formula & system & functional & remark & change in Griffith work of interfacial separation per solute atom (Rice-Wang, negative if embrittling), solute at the energetically preferred site on either fracture surface [eV] & change in work of separation per unit area (solute at its most stable site on either fracture surface) [J/m²] \\
\hline
fcc Cu Σ11 (332)[1$\bar{1}$0] symmetric tilt grain boundary containing Si solute & one solute atom per 1.20 nm² & r2SCAN & only its sign was checked against measurements & -0.25 & -0.03 \\